First-principles data

compound, case, functional, remark, pair potential V(r) at r = 1.1 Å [eV], pair potential V(r) at r = 1.2 Å [eV], pair potential V(r) at r = 1.3 Å [eV], pair potential V(r) at r = 1.4 Å [eV], pair potential V(r) at r = 1.5 Å [eV], pair potential V(r) at r = 1.6 Å [eV]
isolated Cd⁰–Pt⁰ atom pair, "most stable electronic state found, E = 0 for the dissociated atoms", scalar-relativistic LDA, "not checked against measurements; lacks spin-orbit coupling, which matters here", 185.5, 119.2, 76.43, 48.66, 30.50, 18.56